r²SCAN run on Pd segregant at the N-terminated Ru(0001)/TiN(111) coincidence interface, most energetically favourable site, 1 impurity atom per 1.01 nm², cell matching 16:13, misorientation 13.9°, strain on TiN 0.3%/0.3% (remark: an idealized interface, with no sites tried inside the TiN) finished: d_min(Pd-N) at the Pd solute = 2.36 Å, d_min(Pd-Ru) at the Pd solute = 2.62 Å, d_min(Pd-Ti) at the Pd solute = 2.98 Å, atoms-in-molecules (AIM) charge of the Pd solute atom = -0.01 e, Hirshfeld-partitioned magnetic moment of solute Pd = 0.00 μ_B, Voronoi volume of the Pd solute = 13.3 Å³